Simulation summary

crystal & space group & case & theory & remark & result \\
\hline
cubic Gd3ScO & Pm-3m & +1.2% biaxial strain in the (001) plane & rMS-RPBEl & not the ground state & DOS near EF (about ±0.2 eV) 0.938 states/eV per atom; near-EF spin polarization -23.85 %; maximum site-projected spin moment 6.986 μB \\
rhombohedral Sc2GeSe & R-3m & - & HISS & - & DOS near EF (about ±0.2 eV) 0.094 states/eV per atom \\
MoSi2-type Au2Al & - & +3% biaxial strain in the (110) plane & DFT-LDA & - & DOS near EF (about ±0.2 eV) 0.218 states/eV per atom; mean Fermi speed 11.98 10⁵ m/s; mean biaxial stress (tension positive) 4.118 GPa \\
tetragonal InP & I4/m & - & optB86b-vdW & - & DOS near EF (about ±0.2 eV) 0.406 states/eV per atom \\
orthorhombic PbSi4C & Imm2 & -3.6% uniaxial strain along [010], other dimensions held & r²SCAN+SOC & - & DOS near EF (about ±0.2 eV) 0.247 states/eV per atom; longitudinal stress in uniaxial tension (+) or compression (−) -6.727 GPa \\
trigonal BaCaAu2Bi2 & P-3m1 & on the lattice of BaCaAu2Sb2 & revTPSS & - & DOS near EF (about ±0.2 eV) 0.155 states/eV per atom \\
tetragonal NbNiSi & I4/mmm & on the lattice of ZrNiSi & HSEsol+SOC & - & DOS near EF (about ±0.2 eV) 0.421 states/eV per atom \\
trigonal YScCu2Ga2 & P-3m1 & - & HSE & - & DOS near EF (about ±0.2 eV) 0.324 states/eV per atom; GH 63.40 GPa; isotropic Young's modulus in the Voigt–Reuss–Hill (VRH) scheme 153.9 GPa; elastic tensor component C11 207.4 GPa; elastic tensor component C12 56.08 GPa; elastic tensor component C13 34.44 GPa \\
La4GaPS2 & P2/m & on the lattice of Y4GaPS2 & HISS+SOC & - & DOS near EF (about ±0.2 eV) 0.247 states/eV per atom \\
tetragonal NbMo2 & P4/mmm & - & rMS-RPBEl & doubtful & DOS near EF (about ±0.2 eV) 0.492 states/eV per atom \\
trigonal CaIn2Sn2 & P-3m1 & - & optB88-vdW & - & DOS near EF (about ±0.2 eV) 0.290 states/eV per atom \\
tetragonal RhCuAl3 & I4mm & - & mBEEF & - & DOS near EF (about ±0.2 eV) 0.330 states/eV per atom \\